Calculated properties

We ran r2SCAN with HSE06 band edges on P vacancy in Be2Ge2AsP3 [C2] (site 2b at 0 0.78 0.5, in the growth that favours it most) and found that its formation energy with Fermi level in mid gap is 1.92 eV.

When Cu2MgSnTe4(101) surface [I-42m, #121] (a half-occupied layer of Mg termination above Te) is calculated with r2SCAN+rVV10, the outer atoms move out from slab middle (Mg) is -2.41 Å.

We ran HSE06 on Sr4CaO5(001) surface [I4/m, #87] (Sr4CaO5 termination above Sr4CaO5, from the bulk band edges) and found that its electron affinity is -0.25 eV.

When substitutional Cr on the Al site in Al4GeO8 [C2/m, #12] (4i Wyckoff site with reduced coordinates (0.46, 0, 0.29)) is calculated with r2SCAN with HSE06 band edges, the transition level above valence band (+3/+2) is 0.07 eV, the transition level below conduction band (+3/+2) is 5.88 eV, the transition level above valence band (+2/+1) is 0.77 eV, the transition level below conduction band (+2/+1) is 5.18 eV, the transition level above valence band (+1/0) is 2.81 eV and the transition level below conduction band (+1/0) is 3.14 eV.

We ran HSE06 on substitutional K on the Ba site in barium yttrium oxide (BaY2O4) [Pnma, #62] and found that its transition level above valence band (+1/-1) is 0.62 eV and its transition level below conduction band (+1/-1) is 4.22 eV.

When an O-site vacancy in AuOF [R-3, #148] is calculated with DD-RSH-CAM (remark: further charges may be stable), the transition level above valence band (0/-1) is 3.91 eV and the transition level below conduction band (0/-1) is 1.29 eV.

When the (0001) surface of Ca5Bi3O12 [P-62m] (ending in Ca5O6 over Bi3O6) is calculated with r2SCAN, the work function is 2.68 eV.

When substitutional F on the O site in α-molybdenum trioxide (direct coordinates 0.09 0.25 0.52, Wyckoff symbol 4c) is calculated with HSE06 (remark: further charges may be stable), the transition level above valence band (+1/0) is 2.36 eV, the transition level below conduction band (+1/0) is 1.18 eV, the transition level above valence band (0/-1) is 3.14 eV and the transition level below conduction band (0/-1) is 0.41 eV.

When an O-site vacancy in apatite-type Ba5V3O12F (12i, frac. coords. 0.09 0.35 0.58, growth conditions minimizing the defect's E_form) is calculated with r2SCAN with HSE06 band edges (remark: further charges may be stable), the formation energy with Fermi level in mid gap is -0.01 eV.

We ran r2SCAN on the (001) surface of Hf2N2S [Immm] (ending in half a plane of S over Hf) and found that its empty surface states below conduction bottom is 0.14 eV and its tensile surface stress averaged over directions is -1.0 N/m.

When the (10-10) surface of BaMg6Ag4 [P-6m2] (ending in half a plane of Ba over 2 Mg and, on the other side, ending in half a plane of Ba over Mg) is calculated with r2SCAN, the mean surface energy is 0.76 J/m² and the mean tensile surface stress averaged over directions is 0.7 N/m.

We ran r2SCAN+rVV10 on As2Te2S [R-3m, #166] and found that its layer electron affinity is 3.94 eV, its layer thickness between outermost nuclei is 6.39 Å, its layer strain when freed is -0.2 %, its layer spacing in the crystal is 9.71 Å and its shortest contact between layers is 4.03 Å.

We ran r2SCAN on a neutral Cu-site vacancy in CZTS (Cu2ZnSnS4) [I-4, #82] (Wyckoff 2c, x = 0, y = 0.5, z = 0.25, copper-rich) and found that its unrelaxed formation energy is 0.78 eV.

When substitutional Pr on the Ca site in Ca6GaN5 [P6_3/mcm, #193] is calculated with r2SCAN with HSE06 band edges (remark: 4f levels left out), the transition level above valence band (+1/0) is 1.60 eV and the transition level below conduction band (+1/0) is 0.03 eV.

We ran r2SCAN on a configurationally random alloy of GaxIn1−xTaO4 (x = 0.65) [P2/c, #13] and found that its volume is 11.1 Å³ per atom.

When ScMg5In2(011) surface [Amm2, #38] (MgIn termination above ScMg) is calculated with r2SCAN, the work function is 4.00 eV.

We ran r2SCAN+rVV10 on MgCd2Se3(132) surface [Imm2, #44] (MgCd2Se3 termination above MgCd2Se3, from the bulk band edges) and found that its ionization energy is 6.20 eV.

We ran HSE06 on the complex formed by substitutional S on the O site and substitutional Li on the Zn site in zincite (zinc oxide) (remark: Li_Zn probably holds its hole too weakly here; the host may rearrange around S_O(+2)) and found that its binding energy (positive if they attract) (Li_Zn(-1) + S_O(+2) → Li_Zn–S_O(+1)) is 1.76 eV.

We ran r2SCAN with HSE06 band edges on substitutional F on the O site in praseodymium indate (PrInO3) [Pnma, #62] (Wyckoff position 4c at (0.45, 0.25, 0.62), growth conditions giving the defect its lowest formation energy) and found that its formation energy with Fermi level in mid gap is 0.00 eV.

When substitutional Mg on the Lu site in orthorhombic lutetium molybdate is calculated with r2SCAN with HSE06 band edges, the zero phonon line (electron capture at charge 0) is 4.00 eV, the relaxation energy (electron capture at charge 0) is 0.96 eV, the mean phonon energy (electron capture at charge 0) is 77 meV, the lower bound on the Huang Rhys factor (electron capture at charge 0) is 12.4, the classical barrier to nonradiative capture (electron capture at charge 0) is 2.40 eV and the emission peak if radiative (electron capture at charge 0) is 3.04 eV.

We ran r2SCAN on the (10-1) surface of SrNb2O6 [C2/m] (ending in O over O and Nb, from the bulk band edges) and found that its electron affinity is 3.27 eV.

We ran r2SCAN+rVV10 on a configurationally random alloy of CdS1−xTex (x = 0.25) [P6_3mc, #186] and found that its formation energy is -0.70 eV per atom.

We ran r2SCAN on M'-type dysprosium tantalate(010) surface (2 O termination above Dy, from the bulk band edges) (remark: 4f levels left out) and found that its electron affinity is 3.34 eV.

When substitutional Rh on the Si site in zinc blende silicon carbide is calculated with HSE06 (remark: further charges may be stable), the zero phonon line (hole capture at charge 0) is 1.70 eV, the relaxation energy (hole capture at charge 0) is 0.28 eV, the mean phonon energy (hole capture at charge 0) is 85 meV, the lower bound on the Huang Rhys factor (hole capture at charge 0) is 3.3, the classical barrier to nonradiative capture (hole capture at charge 0) is 1.78 eV and the emission peak if radiative (hole capture at charge 0) is 1.42 eV.